DFT results

## Pb2SnHg2S5 (space group R3m, no. 160)
PET-MAD-S 1.6 (machine-learned potential) results
formation energy: -0.40 eV/atom

## TaV2Si3C6 (space group P3m1)
PET-MAD-S 1.6 (machine-learned potential) results
elastic constant C44: 92.95 GPa
Poisson's ratio (Hill average): 0.267
longitudinal speed of sound in a polycrystal: 8.243 km/s
transverse speed of sound in a polycrystal: 4.650 km/s
elastic Debye temperature: 685.7 K

## YGaN2 (space group P-4m2)
DFT-LDA results
elastic constant C13: 123.5 GPa
elastic constant C33: 178.3 GPa
elastic constant C44: 22.38 GPa

## Mo3Co3SnGeSi2 (space group Pm, no. 6)
PET-OMat-S (machine-learned potential) results
volume: 14.8 Å³/atom